Task: estimate the DFT (LDA) result for Ge₃Sn₅ [P4̄3m].
Answer: atomic volume 29.2 Å3/atom

Task: estimate the DFT-PBEsol result for Y5AsSb4 [I4/mmm].
Answer: atomic volume 27.7 Å3/atom

Q: What does WC give for YCo₃B₂ [P6/mmm] (at 15 GPa)?
A: The mean density of states in a window of roughly ±0.2 eV centred on E_F is 0.497 states/eV per atom.

Task: estimate the PBEsol+DMFT result for Cu₂Ni₂AsP [P4mm].
Answer: long-time d-shell moment in the paramagnet (maximum over sites) 0.071 Bohr magnetons, maximum equal-time d-shell moment 0.983 Bohr magnetons and quasiparticle mass renormalisation 1.187